PBEsol+DMFT predicts that ZnVO3 [Cmcm] has a long-time d-shell moment in the paramagnet (maximum over sites) of 1.014 Bohr magnetons and a maximum instantaneous local moment of a d shell of 1.590 Bohr magnetons.

PBEsol+DMFT predicts that Sr_K (18-fold site) in K2PdO2 [Cmc2_1, #36] (1 out of 12) has a long-time d-shell moment in the paramagnet (maximum over sites) of 0.382 Bohr magnetons and a maximum instantaneous local moment of a d shell of 0.905 Bohr magnetons.

PBEsol+DMFT gives MoAlSb [I4mm, #107] a long-time d-shell moment in the paramagnet (maximum over sites) of 0.073 Bohr magnetons, a maximum instantaneous local moment of a d shell of 1.711 Bohr magnetons and a quasiparticle mass renormalisation of 1.080.

PBEsol+DMFT predicts that FeAl [Pm-3m] has a long-time d-shell moment in the paramagnet (maximum over sites) of 0.557 Bohr magnetons and a maximum instantaneous local moment of a d shell of 1.720 Bohr magnetons.